Computed values

Calculations on Ba on Hf's site next to Zr on Hf's site in monoclinic HfO2 (space group P21/c) (charge -1, spin 1/2, about C1 symmetry, nucleus: Hf with 7 O at 1.98 to 2.31 Å, 2.29 Å from the atom with the most spin) with r²SCAN on HSE06 geometries (remark: this charge is never the stable one; the isotropic part lacks core polarization) yield an isotropic hyperfine coupling constant of ¹⁷⁷Hf of -18.4 MHz and a dipolar ¹⁷⁷Hf hyperfine coupling constant T (A∥ = a_iso + 2T) of -0.59 MHz.
With HSE06 hybrid DFT, we obtain for the silicon-vacancy pair (SiHf–VHf) in tetragonal HfSiO4 (space group I41/amd, tetragonal) (charge -1, spin 1/2, about C1 symmetry, nucleus: Hf with 8 O at 1.98 to 2.36 Å, 2.36 Å from the atom with the most spin) (remark: the isotropic part lacks core polarization) an isotropic hyperfine coupling constant of ¹⁷⁷Hf of -11.9 MHz and a dipolar ¹⁷⁷Hf hyperfine coupling constant T (A∥ = a_iso + 2T) of -0.49 MHz.
Calculations on C on O's site next to a vacancy of O in HfZrO4 (space group Pc) (polar orthorhombic phase, Hf and Zr in alternate (001) planes, charge -1, spin 1/2, on the O site with 1 Hf and 2 Zr at a mean 2.11 Å and the O site with 2 Hf and 2 Zr at a mean 2.19 Å, about C1 symmetry, nucleus: Hf with 6 O at 2.09 to 2.29 Å and 1 C at 2.15 Å, 6.35 Å from the atom with the most spin) with PBEsol on HSE06 geometries (remark: this charge is never the stable one; the isotropic part lacks core polarization) yield an isotropic hyperfine coupling constant of ¹⁷⁷Hf of 40.1 MHz and a dipolar ¹⁷⁷Hf hyperfine coupling constant T (A∥ = a_iso + 2T) of 1.45 MHz.
Calculations on the hafnium-lanthanum pair (HfAl–LaAl) in α-Al2O3 (charge +2, spin 1/2, about C1 symmetry, nucleus: Hf with 6 O at 1.99 to 2.08 Å, part of the defect, 5.39 Å from the atom with the most spin) with r²SCAN on HSE06 geometries (remark: the isotropic part lacks core polarization) yield an isotropic hyperfine coupling constant of ¹⁷⁷Hf of -0.58 MHz and a dipolar ¹⁷⁷Hf hyperfine coupling constant T (A∥ = a_iso + 2T) of 0.03 MHz.